| Compound | Space group | System | Method | Remark | Result |
|---|---|---|---|---|---|
| Hf₂PSe₂ | R3̄m | - | r2SCAN | - | calculated VBM–CBM gap 0.00 eV |
| Cs₂MnCl₆ | Fm3̄m | (110)-oriented surface, 7.2 Å film | HSE06 | - | E_vac − E_VBM 7.71 eV |
| Sc₅CuZn₄ | P4/mmm | V_{Sc}[0] defect (site 1 of 3), 40-atom cell, from the pure elements | r2SCAN+rVV10 | - | defect formation enthalpy ΔHf 2.26 eV |
| BaLa₂Co | P3̄m1 | (112̄0)-oriented surface, 10.1 Å film | TASK | - | work function 2.12 eV |
| Gd₂Au₂Sn | P4/mbm | - | HSE06 | - | calculated VBM–CBM gap 0.00 eV |
| BaAlSiF | P4/nmm | neutral F vacancy, 32-atom cell, from the pure elements | rVV10 | doubtful: it includes the strain energy of another functional's geometry | defect formation enthalpy ΔHf 5.65 eV |
| Cs2Ni3Te4 | Fmmm | (110) surface, 5.7 Å film | WC | - | work function 2.25 eV |
| MnPdNiGa | I4̄m2 | (100)-oriented surface, 3.8 Å film | r2SCAN | - | work function 4.26 eV |
| Fe₅Sn | C2/m | (010)-oriented surface, 8.2 Å film | r2SCAN | - | magnetization M 2.30 μB/atom |
| Ca₂MnTaO₆ | P2₁/m | - | r2SCAN | - | largest atomic spin magnetic moment 3.721 μ_B |
| Ca₃Ir₄Ge₄ | I4̄3m | - | PBEsol | - | density of states within about 0.4 eV of the Fermi energy 0.423 states/eV per atom |
| IrCo2 | C2/m | (100) surface, 8.9 Å film | r2SCAN | - | density of states within about 0.2 eV of the Fermi energy 0.907 states/eV per atom; spin polarization near EF -43.66 %; largest atomic spin magnetic moment 2.099 μ_B |
| KZnP | P63/mmc | - | GAM | doubtful: it includes the strain energy of another functional's geometry | ΔEf -0.25 eV atom⁻¹ |
| Sn₃Si₄ | C2/m | Sn_{Si}[0] defect (site 4 of 4), 42-atom cell, Si-rich | r2SCAN+SOC | doubtful: it includes the strain energy of another functional's geometry | defect formation enthalpy ΔHf -0.81 eV |
| ordered Ga₀.₇₅Al₀.₂₅P₀.₂₅As₀.₇₅ | Pmm2 | Cd_{Ga} defect (next to 3 As and 1 P), 1 in 12 | PBEsol | doubtful | substitution energy E_sub 1.14 eV |
| Ba₆GaBiSb | P6̄ | - | HSE06 | - | calculated VBM–CBM gap 0.00 eV |